Computed values

With HSE06 hybrid DFT, we obtain for the (1 1 0) surface of La₂CrGa₆ in Fm-3m (t_film = 6.3 Å) (remark: not the ground state) a vacuum work function of 3.88 eV.

With rev-vdW-DF2, we obtain for the (0 0 1) surface of TaW₃Si₈ in C2/m (t_film = 11.9 Å) a vacuum work function of 4.49 eV.

Calculations on the (101) surface of CsRu2As2 in I4/mmm (3.9 Å film) with r2SCAN meta-GGA yield a vacuum work function of 4.14 eV.

With HSE06 hybrid DFT, we obtain for the (0 0 1) surface of Fe₂Pd₇ in Fmmm (t_film = 11.6 Å) a vacuum work function of 4.65 eV.